First-principles data

HSE06 on r2SCAN+rVV10 geometries predicts that zinc blende GaN doped with 25% Er on the cation sites (stress-free, one quasi-random Ga36Er12N48 cell) (remark: this method missed its lab check; 4f levels left out) has a calculated energy gap (counting any defect levels) of 3.0 eV. harmonic transition-state theory on optB88-vdW//rev-vdW-DF2 predicts that the reaction RuCp(CO)* → Ru(CO)* + (Cp)* on Ru(10-11) (remark: the same calculation in rev-vdW-DF2 missed its lab check on barriers; DFT didn't follow the whole path) has a log10 of the forward rate coefficient in s⁻¹ at 200 °C of 2.0, a log10 of the forward rate coefficient in s⁻¹ at 300 °C of 3.8, a log10 of the forward rate coefficient in s⁻¹ at 400 °C of 5.2 and a common logarithm of the rate constant of the back reaction in s⁻¹ per site, at 300 °C and unit coverages of 3.1. r2SCAN + T-matrix and Boltzmann transport predicts that an In$_{\mathrm{Al}}$ center in 2H-AlN (neutral, averaged over directions) (remark: this method missed its lab check) has a lattice thermal conductivity at 300 K for a defect concentration of 1 × 10¹⁷ cm⁻³ of 342 W m⁻¹ K⁻¹, a phonon heat conductivity for 1 × 10¹⁸ defects per cubic centimetre at 300 K of 327 W m⁻¹ K⁻¹, a 300 K lattice thermal conductivity at a defect density of 1E19 cm-3 of 264 W m⁻¹ K⁻¹, a κ$_{ph}$ (T = 300 K, N$_{def}$ = 1 × 10²⁰ cm⁻³) of 139 W m⁻¹ K⁻¹ and a lattice part of the thermal conductivity at 300 K with 1 × 10²¹ defects per cm³ of 42.9 W m⁻¹ K⁻¹. r2SCAN on r2SCAN+rVV10 geometries gives a Cl atom (bonded to P; one of 3 alike) of gaseous phosphoryl chloride (POCl3) (isolated molecule) a Bader charge on Cl in the ground state of -0.57 e and a Bader charge of Cl with the core hole (hole charge included) of 0.12 e. B2GP-PLYP-D3(BJ)//ωB97X-D3(BJ) gives the gas-phase electron-impact dissociative ionization SiH$_{2}$I + e⁻ → H⁺ + SiHI + 2e⁻ (remark: not checked against measurements) a 0 K thermochemical threshold energy of 16.08 eV. ωB97M-V//ωB97X-D3(BJ) gives the gas-phase reaction Ru(dmpd)2 + Si(NH2)4 → Ru(NHSi(NH2)3)(dmpd) + Hdmpd (second reactant: a molecular model of an amino group; surface modeled: silicon nitride; Hdmpd: 2,4-dimethyl-1,3-pentadiene, dmpd: 2,4-dimethylpentadienyl) (remark: not checked against measurements; the new group bends back onto the metal, which a surface may not allow) an enthalpy change of the reaction at 298 K of 90.3 kJ mol⁻¹, a Gibbs free energy change for the reaction at 100 °C and 1 bar of 66.4 kJ mol⁻¹, a Gibbs free energy change for the reaction at 200 °C and 1 bar of 61.5 kJ mol⁻¹, a Gibbs free energy change for the reaction at 300 °C and 1 bar of 56.8 kJ mol⁻¹ and a Gibbs free energy change for the reaction at 400 °C and 1 bar of 52.5 kJ mol⁻¹. harmonic transition-state theory on r2SCAN+rVV10//rev-vdW-DF2 gives the reaction CHCCHCHC* → CCHCHC* + CH* on Mo/Si-terminated tetragonal MoSi2(110) (remark: the same calculation in rev-vdW-DF2 missed its lab check on barriers) a log10 of the forward rate coefficient in s⁻¹ at 200 °C of -0.9, a log10 of the forward rate coefficient in s⁻¹ at 300 °C of 1.6, a log10 of the forward rate coefficient in s⁻¹ at 400 °C of 3.4 and a common logarithm of the rate constant of the back reaction in s⁻¹ per site, at 300 °C and unit coverages of -6.4. HSE06 on r2SCAN+rVV10 geometries predicts that the Sr$_{3}$Zr$_{2}$O$_{7}$ member of the Ruddlesden-Popper homologous series ((001) film at +2% biaxial strain, space group Cmc21) (remark: not checked against measurements) has a calculated energy gap of 5.1 eV. RPBE//rev-vdW-DF2 predicts that the reaction Ni(tmeda)* → Ni* + tmeda* on Ni(111) (tmeda: tetramethylethylenediamine) (remark: DFT didn't follow the whole path) has an activation energy (E$_{a}$) relative to the adsorbed reactant state of 1.74 eV. rev-vdW-DF2 predicts that the Hf_Ir defect 0.3 Å beneath the Al/Ir-terminated (110) surface of IrAl (remark: this method missed its lab check on pure metals) has an energy to replace one iridium atom with hafnium using the elemental solids as reservoirs of 0.21 eV and an E$_{segr}$ from a like site at 4.4 Å depth to this site (negative if exothermic) of -1.77 eV. rev-vdW-DF2 predicts that the reaction Ti(N(CH3)2)(Cp)* → Ti(N(CH3)2)* + (Cp)* on Si/Ti-terminated C54-TiSi2(131) (axes a < b < c) (remark: this method puts whole depositions too far uphill) has a ΔE of reaction with adsorbates at infinite separation of 0.88 eV. PBEsol ΔSCF on r2SCAN+rVV10 geometries predicts that an O atom (in H2O, which has no bond to the surface; bonded to 2 H; accepting an H bond from N, donating an H bond to N) of reacted H2O2 (split into H2O (with no bond to the surface) and O (on Si)) on NH$_{2}$/H-terminated Si(100)-(2×1) (one of each per dimer, all NH$_{2}$ on the same side of the dimer row) (coverage 0.85 per nm²) (remark: not checked against measurements; other products may be lower) has an O 1s core-level shift with respect to O bound to H and another O in gaseous H$_{2}$O$_{2}$ of -4.52 eV.